Computed values

a-InGaZnO4 (cooling rate 270 K/ps), O atom (neighbours Ga at 2.01 Å (which has 5 O), In at 2.11 Å (5 O), In at 2.17 Å (6 O); 2.05 Å from the defect) at an O vacancy (charge +2; the missing O was bonded to 3 In and 1 Ga; nearest metals In at 2.0 Å, In at 2.2 Å, Ga at 2.8 Å, In at 2.8 Å and In at 3.5 Å)
functional: LAK on r2SCAN geometries
remark: such values missed their lab check; a learned potential made the glass; the structure isn't a minimum in HSE06; includes a lasting rearrangement of the glass
¹⁷O C_Q: 6.80 MHz
ηQ: 0.11